First-principles data

| formula | space group | theory | calculated G₀W₀ gap [eV] |
|---|---|---|---|
| K₄MgSi₂Se₂ | P4̄2m | G₀W₀@r2SCAN | 1.82 |